## Sc4MgPdAl2 in R-3m
r2SCAN results
volume: 20 Å³ per atom

## AuBa2BrO2 in R-3m, #166
r2SCAN+rVV10 results
bulk modulus: 48 GPa